Calculated properties

formula, space group, case, method, remark, result
low-density amorphous InGaZnO4 (5.24 g/cm³), -, "O atom (of a hydroxyl; neighbours Ga at 1.85 Å (which has 4 O), In at 2.15 Å (3 O); H at 0.998 Å; 1.0 Å from the defect) at interstitial H (charge -1; as a hydroxyl; nearest metals Ga at 2.5 Å, Zn at 2.5 Å, In at 2.7 Å, Zn at 3.0 Å and In at 3.1 Å)", LAK ΔSCF on r2SCAN geometries, "a learned potential made the glass; it may ionize in a larger cell; metals trap two of the electrons, and in HSE06 such forms are almost never as stable as charge +1; includes a lasting rearrangement of the glass; without the cell's charged background, about 0.2 eV higher per unit of positive charge", core-level O 1s binding-energy shift (relative to its element's mean in the defect-free film) 0.87 eV
α-quartz SiO2, P3221, "C on O's site next to Ge on Si's site, charge -1, spin 1/2, about C1 symmetry, nucleus: O with 1 Si at 1.59 Å and 1 Ge at 1.78 Å, 3.01 Å from the atom with the most spin", DFT-HSE06, -, isotropic ¹⁷O hyperfine coupling a -15.2 MHz; axial ¹⁷O hyperfine coupling b (A∥ = a + 2b) -3.13 MHz; quadrupole coupling eQVzz/h of ¹⁷O -5.72 MHz; field-gradient asymmetry η 0.44; net spin on the atom (in its Voronoi cell) 0.020 electrons; net s spin on the atom (in its PAW sphere) 0.002 electrons